| Crystal | Symmetry | Theory | Result |
|---|---|---|---|
| orthorhombic Y2MgCu2 | No. 65 | DFT (r2SCAN) | main component Vzz of the EFG tensor at Cu 5.32 ×10²¹ V/m²; asymmetry parameter of the electric field gradient at Cu 0.12; unsigned quadrupole coupling constant (QCC) of Cu 28.3 MHz; frequency of the uppermost Cu NQR line 14.2 MHz |
| triclinic C30H22N2S6 | No. 2 | r2SCAN + spin-orbit coupling | spin splitting of the valence band 0.00 meV; valence-band spin-splitting constant 0.00 eV Å; spin splitting of the conduction band 0.00 meV; conduction-band spin-splitting coefficient α 0.00 eV Å |